Computed values

gallium arsenide, (Sn_Ga + v_As) complex, charge 0, atom: Ga with 3 As at 2.48 to 2.70 Å and 1 Ga at 2.78 Å, 2.0 Å from the defect / DFT-r2SCAN (remark: the vacancy's electrons may be shared out unevenly) / ground-state partial charge on gallium from Bader analysis: 0.46 e / change in Ga Bader charge relative to the perfect crystal: -0.21 e
gallium nitride, (As_N + Be_Ga) complex, in the q = +1 charge state / DFT-r2SCAN / net Bader charge of one gallium atom located 3.2 Å from the centre of the defect: 1.62 e / net Bader charge of one gallium atom located 3.5 Å from the centre of the defect: 1.62 e / net Bader charge of one gallium atom located 3.6 Å from the centre of the defect: 1.61 e / net Bader charge of one nitrogen atom located 3.6 Å from the centre of the defect: -1.60 e / Ga QTAIM charge (single atom, 3.7 Å from the defect centre, lower-valued of 2 site types there): 1.55 e / Bader charge on a single Ga atom at 3.7 Å from the defect centre, the higher of 2 distinct values there: 1.61 e
orthorhombic zirconium disilicide (Cmcm), vacancy-mediated migration of gallium, Si-site substitution with a V_Si partner, c < a < b setting / DFT-r2SCAN / gallium Bader net charge in the minimum-energy state: -0.28 e / m_Ga, lowest-energy state: 0 μB / relaxation volume Ω_rel of the lowest-energy state: -3.2 Å³ / shortest Ga-Si distance in the lowest-energy state: 2.61 Å / shortest Ga-Zr distance in the lowest-energy state: 2.85 Å
Ga single atom on defective free-standing 1H-MoSe2 monolayer with a four-atom vacancy (1 Mo + 3 neighbouring Se) cut from the upper side, at its adsorption site for approach from above / r2SCAN+rVV10 / QB(Ga): 0.37 e / μ_Ga (Hirshfeld): 0.06 μB / total magnetisation: 1 μB / shortest Ga–Se interatomic distance: 2.91 Å / shortest Ga–Mo interatomic distance: 3.00 Å
tetragonal N3Ta4 (I4/mmm), point defect Ga_Ta, NaCl-type lattice with ordered vacancies, most favourable of the nonequivalent sites / DFT-r2SCAN / net Bader charge of gallium: 0.03 e / local magnetic moment on Ga: 0 μB / defect relaxation volume: 3.2 Å³ / d_min(Ga-Ta): 2.51 Å / d_min(Ga-N): 2.54 Å
interstitial Ga in amorphous ZrO2, defect charge +3, ensemble average over cells / DFT-r2SCAN (remark: a learned potential made the glass) / Bader charge of Ga at the start of migration: 1.97 e / total magnetisation at the starting point of the migration path: 0.0 μB / distance from Ga to its nearest atom at the start of migration: 1.85 Å / network deformation energy of the glass in the initial configuration of the diffusion hop: 4.89 eV
bare (010)-oriented β-Ga2O3 surface, surface Ga atom (bonded to 5 O; 1.7 Å below the adsorbate-free surface's top heavy atom) beside reacted AlEt3 (split into C4H10Al (on Ga and O) and C2H5 (on Ga)), at a coverage of 0.73/nm² / r2SCAN on r2SCAN+rVV10 geometries (remark: the surface is metastable, as it has a lower form; other products may be lower) / Bader effective charge of gallium in the ground state: 1.94 e / q_Bader(Ga) with the core hole (hole charge included): 2.32 e
cubic gold (Fm-3m), Ga substituting for Au at the (111) coherent twin boundary / r2SCAN (VASP) / Bader charge of Ga at the site nearest the fault plane: 0.7 e / d_min(Ga–Au) at the site closest to the fault plane: 2.893 Å / off-center displacement of Ga at the site closest to the fault plane: 0.00 Å / Bader charge of Ga far from the fault: 0.7 e / minimum Ga–Au distance far from the fault plane: 2.883 Å / Ga off-site displacement (far from the fault plane): 0.01 Å
interstitial Ga in amorphous Hf41Si11N48, optimized from starting points in the largest free-volume pockets, avg. over sites / DFT-r2SCAN (remark: a learned potential made the glass) / Bader charge of Ga at rest: 0.00 e / atoms-in-molecules (AIM) volume of Ga at its stable site: 18.4 Å³ / magnetic moment of Ga at rest (not at a saddle point): 0 μB / nearest-neighbour distance from Ga at its equilibrium position: 2.02 Å
hexagonal titanium diboride (P6/mmm), added Ga atom, having replaced one B by kick-out, that B pushed off its site / DFT-r2SCAN / net Bader charge of gallium: -0.18 e / local magnetic moment on Ga: 0 μB / defect relaxation volume: 20.2 Å³ / d_min(Ga-B): 1.94 Å / d_min(Ga-Ti): 2.45 Å
substitutional Ga on the Zr site in amorphous Zr41Si11N48, averaged over the different sites / DFT-r2SCAN (remark: a learned potential made the glass) / QB(Ga): 1.50 e / Ga Bader volume: 10.1 Å³ / Ga magnetic moment: 0 μB / nearest-neighbor distance of Ga: 1.95 Å
tetragonal AlN2Ti (I41/amd), point defect Ga_N, ordered phase of the alloy / DFT-r2SCAN / net Bader charge of gallium: -1.88 e / local magnetic moment on Ga: 0 μB / defect relaxation volume: 15.8 Å³ / d_min(Ga-Al): 2.23 Å / d_min(Ga-Ti): 2.23 Å
CuAu-I ordered In0.5Ga0.5As, (Si_In + v_Ga) complex, q = -2, mostly random alloy modeled by alternating In/Ga (001) layers / DFT-r2SCAN / net Bader charge of one gallium atom located 3.4 Å from the centre of the defect: 0.65 e / net Bader charge of one indium atom located 3.5 Å from the centre of the defect: 0.67 e / net Bader charge of one gallium atom located 3.5 Å from the centre of the defect: 0.63 e / net Bader charge of one arsenic atom located 4.1 Å from the centre of the defect: -0.55 e / net Bader charge of one arsenic atom located 4.3 Å from the centre of the defect: -0.77 e / q_Bader(In) averaged over 2 atoms 4.6 Å from the defect center: 0.67 e
aluminum nitride, (Ga_Al + Mg_Al) complex, charge -1, atom: Ga with 4 N at 1.91 to 1.96 Å, part of the defect / DFT-r2SCAN / ground-state partial charge on gallium from Bader analysis: 1.59 e
cubic trinickel silicide (Pm-3m), migration of the gallium interstitial / DFT-r2SCAN / net Bader charge of the Ga atom in the transition state: 0.13 e / magnetic moment of Ga at the transition state: 0 μB / relaxation volume at the saddle point: 23.8 Å³ / shortest Ga–Ni separation in the transition-state geometry: 2.12 Å / shortest Ga–Si separation in the transition-state geometry: 2.31 Å
cubic platinum (Fm-3m), Ga substituting for Pt at the unstable stacking fault for 1/6[11-2] slip on (111) / DFT-r2SCAN / Bader charge of Ga at the site nearest the fault plane: 1.01 e / dNN(Ga), site closest to fault plane: 2.718 Å / Bader charge of Ga far from the fault: 1.03 e / dNN(Ga) far from the fault: 2.745 Å / relaxation volume far from the fault: -1.4 Å³